{"compound": "Ta₄WSe₂", "space_group": "I4/mmm, tetragonal", "method": "r2SCAN+D4", "heat of formation [eV atom⁻¹]": -0.45}